DFT results

AM05 run on orthorhombic RuB2, Sb_Ru, sublattice concentration 1/8 (remark: doubtful: it includes the strain energy of another functional's geometry) finished: substitution energy E_sub = 6.58 eV
r2SCAN+SOC run on RbBeCl3 (C2/m), Br substituting for Cl (4-fold site), 1 in 18 (remark: doubtful: it includes the strain energy of another functional's geometry) finished: substitution energy E_sub = 0.52 eV
HSE06 run on Pt3Al (P4/mbm), Ga substituting for Al, 1 in 8 (remark: doubtful: it includes the strain energy of another functional's geometry) finished: substitution energy E_sub = 0.99 eV
r²SCAN run on Cd4Hg3S5Se2 (Cm), Cl substituting for Se (next to 3 Cd and 1 Hg), 1 in 6 finished: substitution energy E_sub = -0.18 eV
r2SCAN+rVV10 run on L21 AlCo2Ta, Pd_Al, sublattice concentration 1/8 finished: substitution energy E_sub = 1.99 eV
r²SCAN run on In4PAs3 (Pm, #6), S_P, sublattice concentration 1/4 (remark: doubtful) finished: substitution energy E_sub = -0.10 eV
rVV10 run on W2TiMoSe8 (tungsten titanium molybdenum selenide) (Cm, #8), Ta_W (site 2 of 2), sublattice concentration 1/4 finished: substitution energy E_sub = -0.76 eV
OFR2 run on intermetallic HfAuIn (P-6m2, #187), Ag_Au, sublattice concentration 1/12 (remark: doubtful: it includes the strain energy of another functional's geometry) finished: substitution energy E_sub = 0.62 eV
PET-OMAD-S (machine-learned potential) run on YSc2Rh3 (P4/mmm), Au substituting for Rh (13-fold site), 1 in 12 finished: substitution energy E_sub = 0.34 eV
HSE06 run on intermetallic RuSn2 (I4/mcm, #140), Cd_Ru, sublattice concentration 1/8 (remark: doubtful: it includes the strain energy of another functional's geometry) finished: substitution energy E_sub = 0.54 eV
HSE06 run on NbIr (Pmma), Zr substituting for Nb (site 1 of 2), 1 in 12 finished: substitution energy E_sub = -0.18 eV
SCAN+rVV10 run on perovskite SrHfS3 (Pnma), Pb substituting for Sr, 1 in 8 (remark: doubtful: it includes the strain energy of another functional's geometry) finished: substitution energy E_sub = 4.10 eV
PBEsol run on YSc2AlO6 (yttrium scandium aluminum oxide) (R3, #146), Si_Al, sublattice concentration 1/4 finished: substitution energy E_sub = 3.05 eV
PBEsol run on Heusler Ni2LiGe, Pt_Ni, sublattice concentration 1/16 finished: substitution energy E_sub = -0.30 eV
OFR2 run on Ti4SnBiN2 (titanium tin bismuth nitride) (P-6m2, #187), As_Bi, sublattice concentration 1/4 (remark: doubtful: it includes the strain energy of another functional's geometry) finished: substitution energy E_sub = -1.32 eV
PET-OMat-S (machine-learned potential) run on intermetallic Au2InSn3 (P-6m2, #187), Zn_Sn (site 4 of 4), sublattice concentration 1/18 finished: substitution energy E_sub = 0.17 eV
LDA run on SbAsS3 (Pnma, #62), Br_S (2-fold site), sublattice concentration 1/24 (remark: doubtful: it includes the strain energy of another functional's geometry) finished: substitution energy E_sub = 0.79 eV
r²SCAN run on ZrCuGeAs (P4/nmm), Ag substituting for Cu, 1 in 8 finished: substitution energy E_sub = 0.67 eV
PET-MAD-S 1.6 (machine-learned potential) run on Zr2TiNb3N6 (zirconium titanium niobium nitride) (P3m1, #156), B_N (site 3 of 6), sublattice concentration 1/24 finished: substitution energy E_sub = 2.52 eV
HSE06 run on intermetallic IrPt2Al3 (Fmmm, #69), Ge_Al (next to 4 Al, 2 Ir and 6 Pt), sublattice concentration 1/12 finished: substitution energy E_sub = 2.13 eV
HSE06 run on intermetallic Ru2CoNiAl4 (P4/mmm, #123), Pd_Ru (site 1 of 2), sublattice concentration 1/8 finished: substitution energy E_sub = -0.20 eV
r²SCAN run on intermetallic AuCu3 (I4/mmm, #139), Li_Cu (site 1 of 2), sublattice concentration 1/24 finished: substitution energy E_sub = -0.62 eV
HSE06 run on Ca2Pt3PdSi4 (C222), Ge substituting for Si (site 2 of 3), 1 in 12 finished: substitution energy E_sub = 0.39 eV
BEEF-vdW run on intermetallic TiTaCr4 (F-43m, #216), Nb_Ti, sublattice concentration 1/4 finished: substitution energy E_sub = 0.24 eV